We ran HSE on the (010) surface of monoclinic In5AsSb4 (Cm, monoclinic) (film 4.6 angstroms in thickness) and found that its CBM depth below vacuum is 3.54 eV.

When the (100) surface of tetragonal Rb2AgBiCl6 (I4/m, tetragonal) (film 3.7 angstroms in thickness) is calculated with HSE, the computed lowest direct bandgap is 1.104 eV.

We ran GGA-PBEsol on triclinic In2AlNP2 (P1, triclinic) and found that its computed HOMO-LUMO gap is 0.000 eV.

We ran r²SCAN on the (010) surface of TiTaMo4 (Cmmm) (4.8 Å film) and found that its surface formation energy is 3.87 J/m^2.

When the (010) surface of orthorhombic Cs2PdSb2 (Cmcm, orthorhombic) (film 22.6 angstroms in thickness) is calculated with GGA-PBEsol, the ionisation energy is 2.46 eV.

When a film, in (100) orientation, of Rb2AuCuTe2 (thickness ≈ 8 Å, indices referred to the ordered cell, Cs substituted for the outermost Rb) is calculated with PBEsol+SOC, the ionisation energy is 3.03 eV.

When neutral H_{i} in tetragonal W2MnB2 (P4/mbm, tetragonal) (30-atom supercell) is calculated with HSEsol (remark: not the ground state), the N(E) within ~0.4 eV of EF is 0.262 states/eV per atom, the spin polarization near EF is 11.46 %, the total spin magnetic moment of the cell is 17.71 μ_B and the largest on-site spin moment is 3.182 μ_B.

When the (100) surface of Ca2Ir2Ni (Immm) (8.7 Å film) is calculated with GGA-PBEsol, the computed Eg is 0.00 eV.

When trigonal TiNiAl2 (P3m1, trigonal) is calculated with r2SCAN-L, the N(E) within ~0.4 eV of EF is 0.666 states/eV per atom.

When tetragonal Y2NiAl4Si2 (I4/mmm, tetragonal) is calculated with r²SCAN, the N(E) within ~0.4 eV of EF is 0.307 states/eV per atom.

We ran r²SCAN on neutral V_{Ni} in cubic NiAu7 (Fm-3m, cubic) (32-atom supercell) (remark: doubtful: the average over energy may be far from the value at the Fermi level itself, and can even change the other way) and found that its N(E) within ~0.4 eV of EF is 0.476 states/eV per atom.

When Li12As2BiP (Imm2) is calculated with WC, the computed Eg is 0.28 eV.

When rhombohedral Li2AgBiCl6 (R3, rhombohedral) is calculated with r²SCAN, the a-axis lattice constant is 6.673 angstrom and the c-axis length is 18.06 angstrom.

When a film, in (100) orientation, of La5Ir2Zn5 (thickness ≈ 12 Å, indices referred to the ordered cell, Sc substituted for the outermost La) is calculated with GGA-PBEsol, the mean nearest-neighbor separation is 2.662 angstrom, the separation of the outermost nuclei along the surface normal is 10.41 angstrom and the minimum distance d_min from a substitution site to any atom in the rest of the slab is 2.603 angstrom.

When Mo_{Au} in A15 V3Au (Pm-3n, cubic) (1 of 8 replaced) is calculated with vdW-DF-cx (remark: doubtful: it includes the strain energy of another functional's geometry), the substitutional energy is -0.20 eV.

We ran GGA-PBEsol on orthorhombic Ca2TeF2 (Fmmm, orthorhombic) (remark: doubtful: it relaxed to a cell whose proportions differ from the given one's by over 8%) and found that its c44 is 24.38 GPa, its Poisson's ratio νH in the Hill approximation is 0.276, its longitudinal sound velocity vl (polycrystalline) is 4.850 km s⁻¹, its aggregate shear-wave velocity VS is 2.697 km s⁻¹ and its Debye temperature derived from elastic moduli is 334.8 K.